Calculated properties

compound, system, method, remark, result
gaseous MoSCl, name: chlorosulfidomolybdenum, binary-encounter-Bethe (BEB) theory on G0W0 levels//ωB97X-D3(BJ), not checked against measurements, maximum total ionisation cross section by electron impact 12.9 Å²; position of the maximum in the electron ionisation cross-section 64 eV
gaseous Ge(Me-amd)2, "name: bis(N,N'-dimethylacetamidinato)germanium", binary-encounter-Bethe (BEB) theory on Hartree-Fock orbitals with an ωB97M-V threshold, this method missed its lab check, maximum total ionisation cross section by electron impact 32.1 Å²
gaseous RhH(CO), name: carbonylhydridorhodium, binary-encounter-Bethe (BEB) theory on G0W0 levels//ωB97X-D3(BJ), not checked against measurements, maximum total ionisation cross section by electron impact 10.8 Å²; position of the maximum in the electron ionisation cross-section 78 eV
gaseous AlMe2(OiPr), name: isopropoxodimethylaluminium (DMAI), binary-encounter-Bethe (BEB) theory on Hartree-Fock orbitals with an ωB97M-V threshold, this method missed its lab check, maximum total ionisation cross section by electron impact 18.1 Å²
gaseous MoCl(NCMe), name: (acetonitrile)chloromolybdenum, binary-encounter-Bethe (BEB) theory on G0W0 levels//ωB97X-D3(BJ), not checked against measurements; a ground state's spin is unsure, maximum total ionisation cross section by electron impact 18.0 Å²; position of the maximum in the electron ionisation cross-section 66 eV
gaseous GaH(NMe2), name: (dimethylamido)hydridogallium, binary-encounter-Bethe (BEB) theory on Hartree-Fock orbitals with an ωB97M-V threshold, this method missed its lab check, maximum total ionisation cross section by electron impact 11.3 Å²
gaseous SiH3(NC4H8), name: (pyrrolidino)silane, binary-encounter-Bethe (BEB) theory on Hartree-Fock orbitals with an ωB97M-V threshold, this method missed its lab check, maximum total ionisation cross section by electron impact 16.1 Å²
gaseous Sn(dmae)2, name: bis(2-dimethylaminoethoxo)tin, binary-encounter-Bethe (BEB) theory on Hartree-Fock orbitals with an ωB97M-V threshold, this method missed its lab check, maximum total ionisation cross section by electron impact 31.8 Å²
gaseous GaMe(NiPr2), name: (diisopropylamido)(methyl)gallium, binary-encounter-Bethe (BEB) theory on G0W0 levels//ωB97X-D3(BJ), this method missed its lab check, maximum total ionisation cross section by electron impact 27.1 Å²
gaseous BBr3(NCMe), name: (acetonitrile)tribromoboron, binary-encounter-Bethe (BEB) theory on G0W0 levels//ωB97X-D3(BJ), this method missed its lab check, maximum total ionisation cross section by electron impact 22.2 Å²
gaseous SbH2(OiPr), name: dihydrido(isopropoxo)antimony, binary-encounter-Bethe (BEB) theory on G0W0 levels//ωB97X-D3(BJ), this method missed its lab check, maximum total ionisation cross section by electron impact 16.0 Å²
gaseous ZnEt(vinyl), name: ethyl(vinyl)zinc, binary-encounter-Bethe (BEB) theory on G0W0 levels//ωB97X-D3(BJ), this method missed its lab check, maximum total ionisation cross section by electron impact 14.5 Å²
gaseous BaF, name: barium monofluoride, binary-encounter-Bethe (BEB) theory on Hartree-Fock orbitals with an ωB97M-V threshold, "this method missed its lab check; too low, as an outer core shell is left out", maximum total ionisation cross section by electron impact 7.04 Å²
gaseous Y(SH)3, name: tris(sulfanyl)yttrium, binary-encounter-Bethe (BEB) theory on G0W0 levels//ωB97X-D3(BJ), not checked against measurements, maximum total ionisation cross section by electron impact 17.9 Å²; position of the maximum in the electron ionisation cross-section 60 eV
gaseous Ti(CF3)4, name: tetrakis(trifluoromethyl)titanium, binary-encounter-Bethe (BEB) theory on G0W0 levels//ωB97X-D3(BJ), not checked against measurements, maximum total ionisation cross section by electron impact 23.0 Å²; position of the maximum in the electron ionisation cross-section 116 eV
gaseous TiH3Cl, name: chlorotrihydridotitanium, binary-encounter-Bethe (BEB) theory on G0W0 levels//ωB97X-D3(BJ), not checked against measurements, maximum total ionisation cross section by electron impact 8.48 Å²; position of the maximum in the electron ionisation cross-section 70 eV
gaseous TeCl(NMe2), name: chloro(dimethylamido)tellurium, binary-encounter-Bethe (BEB) theory on G0W0 levels//ωB97X-D3(BJ), this method missed its lab check, maximum total ionisation cross section by electron impact 17.4 Å²
gaseous Sb(OEt)3, name: triethoxoantimony, binary-encounter-Bethe (BEB) theory on Hartree-Fock orbitals with an ωB97M-V threshold, this method missed its lab check, maximum total ionisation cross section by electron impact 23.7 Å²
gaseous TeMeBr, name: bromo(methyl)tellurium, binary-encounter-Bethe (BEB) theory on Hartree-Fock orbitals with an ωB97M-V threshold, this method missed its lab check, maximum total ionisation cross section by electron impact 12.2 Å²
gaseous In(SH), name: (sulfanyl)indium, binary-encounter-Bethe (BEB) theory on G0W0 levels//ωB97X-D3(BJ), this method missed its lab check, maximum total ionisation cross section by electron impact 9.41 Å²
gaseous W(NtBu)2(NMe2)2, name: bis(tert-butylimido)bis(dimethylamido)tungsten (BTBMW), binary-encounter-Bethe (BEB) theory on G0W0 levels//ωB97X-D3(BJ), not checked against measurements, maximum total ionisation cross section by electron impact 52.4 Å²; position of the maximum in the electron ionisation cross-section 72 eV